First-principles data

Task: estimate the r2SCAN meta-GGA result for ordered TiPtGe0.5Si0.5 (Pm).
Answer: electron mass (along [101]) 0.60 m_e, electron mass (along b) 0.68 m_e and electron mass (along [10−1]) 0.69 m_e

Task: estimate the r2SCAN meta-GGA result for La4O8S4Ti3 (C2).
Answer: electron mass (along b) 0.79 m_e and electron mass (along a) 36 m_e